Calculated properties

amorphous SiO₂ (4.1 OH per nm²) that has undergone O-H* + MoOCl₄ → O-MoOCl₃* + HCl, reaction MoOCl3* + H2 → MoHOCl2* + HCl, A = 1.45 nm², P = 10 Pa | transition-state theory on optB88-vdW//r2SCAN+rVV10 (remark: not checked against measurements; one patch of a glass that a learned potential made; the slab has a lower form) | log10(net TOF / s⁻¹) at 150 °C, without competing reactions: -13.1 | log10(net TOF / s⁻¹) at 250 °C, without competing reactions: -10.1 | log10(net TOF / s⁻¹) at 350 °C, without competing reactions: -8.0 | log10(net TOF / s⁻¹) at 450 °C, without competing reactions: -6.5